Simulation summary

We ran LDA on the (110) surface of BaSrCdPBi [Cmc21] (13.3 Å film) and found that its VBM depth below vacuum is 2.98 eV.
We ran r2SCAN on substitutional N on the O site in monoclinic AlLa2OSr [P2/m, monoclinic] (sublattice concentration 1/6) and found that its cell parameter a is 5.072 Å, its cell parameter along the b axis is 5.102 Å, its c-axis lattice parameter is 5.073 Å, its doped-site bond distance d_avg, averaged over the 6 nearest neighbours is 2.516 Å and its relative change in mean atomic volume is 0.735 %.
We ran r2SCAN+D3(BJ)-ATM on substitutional Li on the Zn site (site 3 of 3) in monoclinic Sr5Zn6 [C2/m, monoclinic] (sublattice concentration 1/18) and found that its substitutional energy is 0.55 eV.
When the (010) surface of IrPtGe2 [P21/m] (3.7 Å film) is calculated with WC (remark: doubtful: it includes the strain energy of another functional's geometry), the surface formation energy is 1.24 J/m2.
When monoclinic Be2Cd3Hg5S2Te8 [Pm, monoclinic] is calculated with HSE06, the CBM effective mass is 0.08 m₀.
We ran HSE06 on In5GaP4Sb2 [Cm] and found that its computed widest gap in the density of states around EF is 0.271 eV and its computed energy gap between occupied and unoccupied states is 0.271 eV.
When substitutional I on the Te site (site 3 of 3) in trigonal MoSeTe3Zr [P3m1, trigonal] (sublattice concentration 1/12) is calculated with HSE06, the average DOS within approximately ±0.4 eV of the Fermi level is 0.277 states/eV per atom.
When substitutional Br on the O site (site 1 of 2) in monoclinic nickel metaborate (NiB2O4) [C2/c, monoclinic] (doped with 6.25% bromine) is calculated with HSE06 (remark: not the ground state), the computed widest gap in the density of states around EF is 3.077 eV, the computed energy gap between occupied and unoccupied states is 3.077 eV, the M_tot per cell is 7 μ_B and the largest atomic spin magnetic moment is 1.738 μ_B.